DFT results

Q: What does PBEsol + Boltzmann transport give for Al-terminated θ-CuAl2(001) under a thin melt-quenched SiO2 layer (layer of 40 atoms per nm², mean of 2 samples, 144 Å² surface cell) (remark: the same calculation in r2SCAN missed its lab check on pure metals; a learned potential made the layer)?
A: The surface diffuseness 1 − p (0 = fully specular) is 0.774 and the surface-scattering contribution to the resistivity–thickness product per surface, thick-film limit is 14.69 μΩ cm nm.

Task: estimate the HSE06 on r2SCAN geometries result for an O atom (bonded to 2 Ga and 2 Zn at 1.86 to 2.27 Å) in reduced-density amorphous InGaZnO4 (ρ = 5.24 g cm⁻³) (defect-free, quenched sample 7) (remark: such values missed their lab check; a learned potential made the glass).
Answer: ¹⁷O QCC (C_Q) 3.25 MHz

Q: What does transition-state theory on r2SCAN+rVV10 give for the reaction Ru(PhEt)(Et-chd) → Ru(PhEt)* + Et-chd (Ru(PhEt)(Et-chd) = (1-ethyl-1,4-cyclohexadiene)(ethylbenzene)ruthenium) on methylated amorphous SiO2 as a model for SiOCH, with 2.8 Si–CH3 nm⁻² and 1.4 OH nm⁻² (1.45 nm² cell, gas at 10 Pa) (remark: this method missed its lab check on sticking probabilities; a lower path may exist; an upper limit; from a constrained structure, not a true saddle; one patch of a glass that a learned potential made; other bonds change too; the final products' energy is unknown; the product isn't quite the equation's; the slab may have a lower form; with estimated vibrations)?
A: The log10 of the net rate per site in s⁻¹ at 150 °C, ignoring competing reactions is -14.7, the log10 of the net rate per site in s⁻¹ at 250 °C, ignoring competing reactions is -12.4, the log10 of the net rate per site in s⁻¹ at 350 °C, ignoring competing reactions is -10.8 and the log10 of the net rate per site in s⁻¹ at 450 °C, ignoring competing reactions is -9.7.

Q: What does r2SCAN meta-GGA give for an O atom (bonded to 1 In and 2 Ga; 3.20 Å from the defect) at an O vacancy holding two H (charge +2; as one H on metal and a hydroxyl; the missing O was bonded to 3 In and 1 Ga; nearest metals Ga at 1.7 Å, In at 2.3 Å, In at 2.6 Å, In at 2.9 Å and In at 3.3 Å) in amorphous phase of In-Ga-Zn-O with 3:1:1 cation stoichiometry (remark: not checked against measurements; a learned potential made the glass; without the cell's charged background, about 0.2 eV higher per unit of positive charge; with the core hole its sign may differ)?
A: The O 1s binding energy shift in the initial-state approximation, relative to the O mean in the pristine film is 0.19 eV and the ΔEB(O 1s, initial state) with respect to the same site in the defect-free cell is 0.00 eV.

Q: What does r2SCAN meta-GGA give for Si diffusion via vacancies in titanium (space group P63/mmc, no. 194) (on Ti's site, paired with a vacancy of Ti)?
A: The m_Si at the TS is 0.0 μB, the saddle-point relaxation volume is -10.6 Å3 and the shortest Si-Ti interatomic distance at the saddle point is 2.55 Å.

Task: estimate the r2SCAN+rVV10 result for the reaction N-H* + HfCp2Me2 → N-Hf(C5H5)2Me* + CH4 (HfCp2Me2 = bis(cyclopentadienyl)dimethylhafnium) at a full inhibitor layer of butanal (bound by butanal → C4H8O*; 0.9 per nm²) on amorphous Si3N4 with 4.3 NH2 and 4.3 NH per 100 Å² of surface (1.16 nm² cell) (remark: not checked against measurements; its edge-sharing tetrahedra may be unusually reactive; one patch of a glass that a learned potential made; the slab has a lower form).
Answer: apparent barrier (transition state vs. separated reactants) 0.05 eV, activation energy from the adsorbed state 0.95 eV, ETS(inhibited) − ETS(uninhibited), each at its best site -0.01 eV, energy change of reaction from isolated reactants to adsorbed products -1.85 eV and net reaction energy with reactants and products at infinite separation -1.69 eV

Task: estimate the HSE06 hybrid DFT result for BeTa2 (space group I4/mcm, no. 140) (r2SCAN structure).
Answer: ρ₀λ product along a (constant mean free path approximation) 15.5 ×10⁻¹⁶ Ω m², resistivity–mean free path product for transport along c, constant-λ approximation 10.3 ×10⁻¹⁶ Ω m² and constant-mean-free-path ρλ (harmonic mean over the three principal axes) 13.3 ×10⁻¹⁶ Ω m²

Q: What does r2SCAN meta-GGA give for a self-supporting film (orientation (0001), thickness 1.07 nm) of ruthenium (space group P63/mmc, no. 194) (5 atomic layers, with 7.9 N atoms/nm² adsorbed in an ordered layer on the top face, 300 K, current along [11-20]) (remark: not checked against measurements)?
A: The ballistic conductance per width G/W at -0.2 eV relative to the Fermi level is 16.4 G₀/nm, the ballistic conductance per width G/W at -0.1 eV relative to the Fermi level is 16.5 G₀/nm, the ballistic conductance per width G/W at +0.1 eV relative to the Fermi level is 16.5 G₀/nm and the ballistic conductance per width G/W at +0.2 eV relative to the Fermi level is 17.3 G₀/nm.